DD-PBE0 on HSE06 geometries gives Al on Ga's site next to Ca on Ga's site in wurtzite GaN (space group P63mc) (charge 0, spin 1/2, about C1 symmetry, nucleus: Ga with 4 N at 1.92 to 1.96 Å, 1.96 Å from the atom with the most spin) (remark: the isotropic part lacks core polarization) a gallium-69 contact hyperfine constant of -93.0 MHz and a b(⁶⁹Ga) (axial hf term, A∥ = a + 2b) of 1.79 MHz.
r2SCAN molecular dynamics gives one impact of a neutral 5 eV H atom on single free-standing layer of hexagonal BN (normal incidence on a 0 K slab, aimed 0.1 Å off the highest B, the path missing an B at the top by 0.10 Å and an N at the top by 1.38 Å, z measured downward from the host's highest atom, negative above it) (remark: one trajectory, not a mean) a distance from the projectile to the nearest atom at 12.7 fs of 2.17 Å and a distance from the projectile to the nearest atom at 14.9 fs of 2.85 Å.
HSE06 on r2SCAN geometries predicts that an O atom (bonded to 1 Ga and 3 Zn; 3.34 Å from the defect) at an O vacancy (charge +2; the missing O was bonded to 1 Ga and 3 Zn; nearest metals Ga at 2.0 Å, Zn at 2.1 Å, Zn at 2.7 Å, Zn at 2.8 Å and Ga at 3.4 Å) in amorphous 1:3:6 indium-gallium-zinc oxide (remark: such values missed their lab check; a learned potential made the glass) has an electric quadrupole coupling constant C_Q of the O-17 nucleus of 2.46 MHz.
r2SCAN with half a core hole gives an O atom (of a hydroxyl; neighbours Ga at 1.94 Å (which has 5 O), Ga at 2.02 Å (5 O); H at 0.974 Å; 0.97 Å from the defect) at interstitial H (charge +1; as a hydroxyl; nearest metals Ga at 2.4 Å, Ga at 2.5 Å, Ga at 2.9 Å, In at 3.0 Å and Ga at 3.1 Å) in amorphous InGaO_x (In/Ga = 1/5) (remark: such values missed their lab check; a learned potential made the glass; includes a lasting rearrangement of the glass) a defect-induced shift of the same atom's O K-edge onset of 2.41 eV and an O K-edge XAS centroid shift vs. the same atom in the defect-free structure of 1.49 eV.
harmonic transition-state theory on optB88-vdW//rev-vdW-DF2 predicts that CH$_3$CH$_2$OH* → CH$_2$CH$_2$OH* + H*, Ru(0001), 1.9 chd nm⁻² precoverage (1.59 nm² cell, chd: 1,3-cyclohexadiene) (remark: the same calculation in rev-vdW-DF2 missed its lab check on clean surfaces' barriers) has a log₁₀ of the forward rate constant k$_f$ (s⁻¹) at 200 °C of 4.1, a log₁₀ of the forward rate constant k$_f$ (s⁻¹) at 300 °C of 5.5, a log₁₀ of the forward rate constant k$_f$ (s⁻¹) at 400 °C of 6.5 and a log10 of the reverse rate constant in s⁻¹ at 300 °C, per site at unit coverages of 5.6.
ωB97X-D3(BJ) gives the transition state of the gas-phase protolysis MoCp2Cl2 + HI → MoCpCl2I + CpH (2-step reaction in the singlet state, step 2) an unsigned imaginary frequency ν$_i$ of 37 1/cm and a Hirshfeld charge of the first reactant fragment of 0.58 e.
DFT-HSE06 gives technetium on the silicon site (Tc$_{\mathrm{Si}}$) in α-quartz silicon dioxide (space group P3$_2$21, #154) (charge -1, spin 2, about C2 symmetry, nucleus: Si with 4 O at 1.58 to 1.63 Å, 3.19 Å from the atom with the most spin, mean of 2 alike) an integrated spin magnetization in the atom's Voronoi volume of 0.011 electrons, a s-projected spin magnetization within the atom's PAW sphere of 0.003 electrons, a p-projected spin magnetization within the atom's PAW sphere of 0.004 electrons and a d-orbital spin population in the atom's PAW sphere of 0.004 electrons.
r2SCAN+rVV10 predicts that the reaction Ca(PMe3)* + 2 F* → Ca vacancy + CaF2(PMe3)(g) at a top Ca atom (originally bonded to 7 F) on (111) facet of CaF$_2$ (surface unit cell of 1.52 nm²) (remark: not checked against measurements) has an energy to desorb the etch product of 6.27 eV.
PBEsol on HSE06 geometries predicts that a silicon-on-carbon antisite adjacent to gallium on the silicon site (Si$_{\mathrm{C}}$–Ga$_{\mathrm{Si}}$) in 4H-silicon carbide (space group P6$_3$mc, #186) (4H polytype, charge 0, spin 1/2, on the hexagonal site of Si and the quasi-cubic site of C, about Cs symmetry, nucleus: C with 4 Si at 1.86 to 1.89 Å, 6.19 Å from the atom with the most spin, mean of 2 alike) (remark: a mean over unlike nuclei or directions) has an isotropic ¹³C hyperfine coupling constant of 5.66 MHz, a dipolar part of the ¹³C hyperfine interaction, (A∥ − A$_{iso}$)/2 of 3.56 MHz and an integrated spin magnetization in the atom's Voronoi volume of 0.031 electrons.
DFT-r2SCAN gives a free-standing 1.1 nm thick (100) film of CuAl2 (space group I4/mcm) (11 atomic layers, both faces Al-terminated and cut 1.09 Å above the next Al layer, with 3.5 Cl atoms/nm² adsorbed in an ordered layer on the top face) (remark: not checked against measurements; partly reconstructed from the ideal cut) a [E(slab + n Cl) − E(slab) − (n/2) E(Cl$_2$)]/n without ZPE of -2.69 eV.
DFT-PBEsol gives the band of the Hf-F stretch of F bonded to Hf and Mo (mixed with the Hf-F stretch of F bonded to two Hf; the 3rd highest in wavenumber of 3 such; one mode per cell) at the reacting site after the step MoF6 → MoF5* + F* on clean monoclinic HfO$_2$($\bar{1}$11) surface (1.3 nm² supercell) (remark: not checked against measurements; other bonds also changed, which the equation doesn't show; the product may have lower forms; less sure, as it couples to atoms that were held; rough, from few k-points) an IR intensity per cell summed over both in-plane directions of 48 km/mol.
r2SCAN on HSE06 geometries predicts that technetium on the zirconium site (Tc$_{\mathrm{Zr}}$) in monoclinic zirconium dioxide (charge 0, spin 3/2, about C1 symmetry, nucleus: Zr with 7 O at 2.06 to 2.29 Å, 3.36 Å from the atom with the most spin) (remark: not checked against measurements) has a ⁹¹Zr nuclear quadrupole coupling constant (NQCC) of -27.0 MHz.